DFT results

Within DFT (LDA), orthorhombic NbWO<sub>4</sub> (#22) is found to have a density of electronic states g(E) within roughly 0.4 eV on either side of the Fermi level of 0.238 states/eV per atom and a ΔE<sub>mix</sub> vs. I41/amd NbO<sub>2</sub> and I41/amd WO<sub>2</sub> of -19.95 meV/atom.
Within DFT (PBEsol), rhombohedral Ti<sub>3</sub>GaO<sub>6</sub> (#146) is found to have a density of electronic states g(E) within roughly 0.4 eV on either side of the Fermi level of 0.588 states/eV per atom, a spin polarization near E<sub>F</sub> of 4.84 %, a maximum local spin moment of 0.178 μB and a ΔE<sub>mix</sub> vs. R-3c Ga<sub>2</sub>O<sub>3</sub> and R-3c Ti<sub>2</sub>O<sub>3</sub> of 78.86 meV/atom.
Within DFT (PBEsol), monoclinic Y<sub>2</sub>Re<sub>4</sub>Si<sub>2</sub>BC (#12) is found to have a density of electronic states g(E) within roughly 0.4 eV on either side of the Fermi level of 0.470 states/eV per atom.
Neutral Cu in an interstitial position (Cu<sub>i</sub>) in monoclinic SnSi<sub>5</sub>Ge<sub>5</sub>C (#6) (24-atom simulation cell) was studied in DFT (r2SCAN), where its density of electronic states g(E) within roughly 0.4 eV on either side of the Fermi level equals 0.131 states/eV per atom.
Al substituting for Ni in CoNiIn2 (P4/mmm) (25% Al) was studied in DFT (LDA), where its density of electronic states g(E) within roughly 0.4 eV on either side of the Fermi level equals 0.645 states/eV per atom, its M<sub>tot</sub> per cell equals 0.000 μB, its maximum local spin moment equals 0.000 μB and its spin polarization near E<sub>F</sub> equals -3.77 %.
Hf substituting for La in LaB6 (Pm-3m) (1 in 4) was studied in DFT (r2SCAN), where its density of electronic states g(E) within roughly 0.4 eV on either side of the Fermi level equals 0.131 states/eV per atom.
Within DFT (PBE), O substituting for N (site 2 of 2) in Ti4CN3 (R-3m) (16.7% O) is found to have a density of electronic states g(E) within roughly 0.4 eV on either side of the Fermi level of 0.437 states/eV per atom.
Within MS2, a substitutional Pb impurity at the Ti site (Pb<sub>Ti</sub>) (next to 6 Si, 2 Ti and 4 W) in orthorhombic Ti<sub>2</sub>WMoSi<sub>4</sub> (#25) (site fraction 1/8) is found to have a density of electronic states g(E) within roughly 0.4 eV on either side of the Fermi level of 0.472 states/eV per atom.
A neutral Se vacancy (next to 3 Mo) in TaMoSe4 (P-6m2) (24-atom cell) was studied in r2SCAN+rVV10, where its density of electronic states g(E) within roughly 0.4 eV on either side of the Fermi level equals 0.446 states/eV per atom.
Within PBE+D3(BJ), a neutral Mo vacancy (V<sub>Mo</sub>) (site 1 of 2) in hexagonal NbMo<sub>3</sub>S<sub>8</sub> (#187) (36-atom simulation cell) is found to have a density of electronic states g(E) within roughly 0.4 eV on either side of the Fermi level of 0.409 states/eV per atom.
PtTeSe (P3m1) was studied in DFT (LDA), where its density of electronic states g(E) within roughly 0.4 eV on either side of the Fermi level equals 0.336 states/eV per atom.
In substituting for Mo in TiMoSe4 (P-6m2) (1 in 4) was studied in DFT (LDA), where its density of electronic states g(E) within roughly 0.4 eV on either side of the Fermi level equals 0.609 states/eV per atom.
hcp Al (#194) was studied in DFT (PBEsol), where its density of electronic states g(E) within roughly 0.4 eV on either side of the Fermi level equals 0.429 states/eV per atom.
A neutral Cs antisite on the Rb site (Cs<sub>Rb</sub>) in tetragonal ordered Cs<sub>0.5</sub>Rb<sub>0.5</sub> (#123) (32-atom simulation cell) was studied in DFT (LDA), where its density of electronic states g(E) within roughly 0.4 eV on either side of the Fermi level equals 0.959 states/eV per atom.
A neutral H interstitial in hcp Li (P63/mmc) (48-atom cell) was studied in revTPSS, where its density of electronic states g(E) within roughly 0.4 eV on either side of the Fermi level equals 0.422 states/eV per atom.
Within DFT (PBE), a neutral Sb antisite on the Pd site (Sb<sub>Pd</sub>) in hexagonal Pd<sub>2</sub>BiSb (#187) (32-atom simulation cell) is found to have a density of electronic states g(E) within roughly 0.4 eV on either side of the Fermi level of 0.481 states/eV per atom.
tetragonal V<sub>5</sub>B<sub>2</sub>Si (#140) was studied in DFT (LDA), where its density of electronic states g(E) within roughly 0.4 eV on either side of the Fermi level equals 0.490 states/eV per atom.
A substitutional Ta impurity at the Nb site (Ta<sub>Nb</sub>) in orthorhombic TiNbGe<sub>4</sub> (#22) (Ta doping level: 25%) was studied in TPSS, where its density of electronic states g(E) within roughly 0.4 eV on either side of the Fermi level equals 0.364 states/eV per atom.
A two-dimensional structure of Nb<sub>3</sub>SnS<sub>8</sub> was studied in DFT (PBEsol), where its density of electronic states g(E) within roughly 0.4 eV on either side of the Fermi level equals 0.463 states/eV per atom and its average in-plane Young's modulus of the sheet equals 68.23 N/m.
Within DFT (PBEsol), a substitutional Sb impurity at the Ge site (Sb<sub>Ge</sub>) in A15 Nb<sub>3</sub>Ge (Sb doping level: 12.5%) (remark: doubtful) is found to have a density of electronic states g(E) within roughly 0.4 eV on either side of the Fermi level of 0.959 states/eV per atom.
Ti8C5 (R-3m) was studied in DFT (PBE), where its density of electronic states g(E) within roughly 0.4 eV on either side of the Fermi level equals 0.501 states/eV per atom.
C substituting for N (site 3 of 4) in Hf8N5 (P-4m2) (1 in 10) was studied in DFT (PBEsol), where its density of electronic states g(E) within roughly 0.4 eV on either side of the Fermi level equals 0.430 states/eV per atom.
trigonal Pt<sub>6</sub>Se<sub>5</sub>STe<sub>6</sub> (#157) was studied in PBE+D3(BJ) (remark: doubtful), where its density of electronic states g(E) within roughly 0.4 eV on either side of the Fermi level equals 0.363 states/eV per atom.
Within DFT (PBE), a neutral Al vacancy (V<sub>Al</sub>) (next to 11 Al and 1 Cu) in orthorhombic CuAl<sub>7</sub> (#65) (32-atom simulation cell) is found to have a density of electronic states g(E) within roughly 0.4 eV on either side of the Fermi level of 0.392 states/eV per atom.
Within DFT (PBE), tetragonal ordered Sn<sub>1.5</sub>Ge<sub>0.5</sub>C (#119) is found to have a density of electronic states g(E) within roughly 0.4 eV on either side of the Fermi level of 0.324 states/eV per atom.
A neutral Ga antisite on the Pd site (Ga<sub>Pd</sub>) in cubic Pd<sub>3</sub>Ga<sub>7</sub> (#229) (40-atom simulation cell) was studied in DFT (r2SCAN), where its density of electronic states g(E) within roughly 0.4 eV on either side of the Fermi level equals 0.201 states/eV per atom.
Within WC, rhombohedral ordered Hf<sub>0.5</sub>Zr<sub>0.5</sub>C (#166) (remark: doubtful) is found to have a density of electronic states g(E) within roughly 0.4 eV on either side of the Fermi level of 0.144 states/eV per atom.
Within PBE+D3, a substitutional Au impurity at the Ga site (Au<sub>Ga</sub>) in trigonal Sr<sub>2</sub>In<sub>2</sub>GaPb (#156) (site fraction 1/4) is found to have a density of electronic states g(E) within roughly 0.4 eV on either side of the Fermi level of 0.364 states/eV per atom.
A substitutional Cl impurity at the S site (Cl<sub>S</sub>) (next to 3 Sn) in trigonal TiSnS<sub>2</sub>Te<sub>2</sub> (#156) (site fraction 1/8) was studied in r2SCAN+D3(BJ), where its density of electronic states g(E) within roughly 0.4 eV on either side of the Fermi level equals 0.447 states/eV per atom.
Within revPBE, Hf substituting for La (5-fold site) in La2Bi (I4/mmm) (1 in 20) is found to have a density of electronic states g(E) within roughly 0.4 eV on either side of the Fermi level of 1.139 states/eV per atom.
tetragonal WIrO<sub>4</sub> (#109) was studied in SCAN, where its density of electronic states g(E) within roughly 0.4 eV on either side of the Fermi level equals 0.432 states/eV per atom.
A substitutional B impurity at the Si site (B<sub>Si</sub>) (site 4 of 9) in monoclinic Sn<sub>5</sub>Si<sub>9</sub> (#8) (site fraction 1/27) was studied in DFT (r2SCAN), where its density of electronic states g(E) within roughly 0.4 eV on either side of the Fermi level equals 0.078 states/eV per atom.